According to HSE06, GdCoPbSi<sub>2</sub> (Aem2) (under an applied pressure of 10 GPa) has a volume of 17 Å³ per atom.
According to PBEsol, RuSn<sub>2</sub> (Fm-3m) has a density of states within about 0.2 eV of the Fermi level of 0.822 states/eV per atom, a mean Fermi velocity of 5.093 10⁵ m/s, a shear modulus (Hill average) of 28.74 GPa, a Young's modulus (Hill average) of 79.76 GPa, an elastic constant C11 of 159.8 GPa and an elastic constant C12 of 97.70 GPa.
According to r2SCAN+rVV10, C<sub>6</sub>H<sub>4</sub>ClNO<sub>2</sub> (P-1) (under an applied pressure of 4.5 GPa) has an electron effective mass of 1.07 electron masses.
At the GFN1-xTB (tight binding) level, In<sub>5</sub>AsAlP<sub>7</sub> (R3m) shows a volume of 25 Å³ per atom.